Compound  Space group  System  Theory  Defect formation energy [eV]
SbAs3Te6  Cm  neutral Te vacancy, Te-rich  r2SCAN+rVV10  0.80
HfTeO5  Cc  neutral O vacancy, O-rich  DFT-r2SCAN  1.98
bismuth orthotantalate  Pnna  neutral O vacancy, O-rich limit  r2SCAN0  4.46
MgHg2Te3  Cc  neutral Hg vacancy, Hg-rich  r2SCAN+rVV10  1.74
La$_3$Au$_4$Al$_4$  Immm  neutral Al vacancy, Al-rich limit  DFT-r2SCAN  1.17
YPtSi  Pnma  neutral Y vacancy, Y-rich limit  DFT-r2SCAN  4.10
CsNbN$_2$  Fd$\bar{3}$m  neutral N vacancy, N-rich limit  DFT-r2SCAN  3.63
CuCd2GaTe4  Pmn21  neutral Cu vacancy, Cu-rich  DFT-r2SCAN  0.37